Computed values

[r2SCAN meta-GGA] Co4CeB4 [P42/nmc]: resistivity times mean free path along worst axis = 38.0 ×10⁻¹⁶ Ω m²
[r2SCAN meta-GGA] Ba2Cu3Si5 [Ibam]: resistivity times mean free path along worst axis = 49.2 ×10⁻¹⁶ Ω m²
[r2SCAN meta-GGA] Zn2Au4AgSi [R-3m]: resistivity times mean free path along worst axis = 12.5 ×10⁻¹⁶ Ω m²
[r2SCAN meta-GGA] Hf5Zr3N2 [Ibam]: resistivity times mean free path along worst axis = 22.7 ×10⁻¹⁶ Ω m², spin polarisation of current = 5 %
[r2SCAN+rVV10] PtTe [R-3m]: resistivity times mean free path along worst axis = 16.9 ×10⁻¹⁶ Ω m²
[r2SCAN meta-GGA] Ni3CoGe2 [P-1]: resistivity times mean free path along worst axis = 33.0 ×10⁻¹⁶ Ω m²
[r2SCAN meta-GGA] CaCu2Al3 [Cmcm]: resistivity times mean free path along worst axis = 52.2 ×10⁻¹⁶ Ω m²
[r2SCAN meta-GGA] Zr4NiS8 [C2/m]: resistivity times mean free path along worst axis = 98.7 ×10⁻¹⁶ Ω m²
[r2SCAN meta-GGA] ZnPtCaGe2 [I-4m2]: resistivity times mean free path along worst axis = 16.2 ×10⁻¹⁶ Ω m²
[r2SCAN meta-GGA] Au3Mg5 [I4/mcm]: resistivity times mean free path along worst axis = 16.4 ×10⁻¹⁶ Ω m²
[r2SCAN meta-GGA] PtV2 [Fmmm]: resistivity times mean free path along worst axis = 14.1 ×10⁻¹⁶ Ω m²
[r2SCAN meta-GGA] Ga6MgY [P4/mmm]: resistivity times mean free path along worst axis = 9.69 ×10⁻¹⁶ Ω m²